When ZrCl* on Al-terminated D0₂₃ (tI16) ZrAl3(110) is calculated with rev-vdW-DF2, the d(Zr_ads–Al_surf), shortest is 2.78 angstrom and the Zr–Cl bond distance in the adsorbate is 2.37 angstrom.